Simulation summary

1. hydroxylated wz-ZnO(0001) with 5.6 bridging OH per nm², reaction O-ZnEt* + O → O-ZnO* + Et (ligand's substitution by a radical; following O-H* + ZnEt2 → O-ZnEt* + C2H6; the grafted Zn is bonded to one O and one OH of the surface), 1.08 nm² cell: r2SCAN+rVV10 (remark: not checked against measurements; other bonds change too; the polar slab has an unscreened field) reaction energy after desorption of the gaseous product, relative to the separated reactants -1.46 eV
2. the reaction N2H4* → 2 NH2* on Ir(111) precovered with 1.2 (EtCp) per nm², 1.61 nm² cell: optB88-vdW//rev-vdW-DF2 (remark: not checked against measurements) ΔE_rxn (species adsorbed separately) -1.04 eV
3. reaction Al(CH3)3* → Al(CH3)2* + CH3* on Al/Ni-terminated NiAl(110) precovered with 3.0 Me-amd per nm², 1.64 nm² cell, Me-amd: N,N'-dimethylacetamidinate: r2SCAN+rVV10//rev-vdW-DF2 (remark: this method puts whole depositions too far uphill) ΔE_rxn (species adsorbed separately) -0.47 eV
4. H loss from cyclo[C(O)CHCH₂CHCHCHCHCH]* to the surface, giving cyclo[C(O)CCH₂CHCHCHCHCH]* + H*, on Rh(100): r2SCAN+rVV10//rev-vdW-DF2 (remark: not checked against measurements) ΔE_rxn (species adsorbed separately) 0.48 eV
5. dissociation of adsorbed MoO₂Br₂ into MoOBr₂* and O* on Si-terminated Mo₅Si₃(110): rev-vdW-DF2 (remark: this method puts whole depositions too far uphill) ΔE_rxn (species adsorbed separately) -1.03 eV
6. α-AlF₃(011̄2) at its fivefold-coordinated site, ligand transfer F* + BCl3 → Cl* + BFCl2, which hands Cl to a top Al atom (originally bonded to 5 F; already with 1 Cl in place of as many F), 1.92 nm² cell: HSE06-D3(BJ)//r2SCAN+rVV10 (remark: not checked against measurements; other bonds change too; the ligand ends on another atom) reaction energy from the deepest bound state found to the separated products 1.06 eV
7. O₂* → 2 O* on dmpd-precovered Ru(101̄5) (1.2 dmpd nm⁻²), 1.69 nm² cell, dmpd: 2,4-dimethylpentadienyl: optB88-vdW//rev-vdW-DF2 (remark: not checked against measurements; an adsorbed state may be short-lived; it may split as it lands) ΔE_rxn (species adsorbed separately) -3.48 eV
8. Si(100)(2×1) with two F atoms per dimer (one on each Si), etch step (*Si)2(*SiF)SiF + F2(g) → (*Si)(*SiF)SiF2 + *SiF (F2 breaking the Si-Si back bond; doped with P; P in place of a subsurface Si, two bonds from the site), 1.18 nm² cell: r2SCAN+rVV10 (remark: not checked against measurements; a state is metallic, and so sensitive to the k-mesh; for very heavy doping, and the dopant's effect is uncertain by about 0.1 eV) E_rxn (product minus isolated reactants) -7.19 eV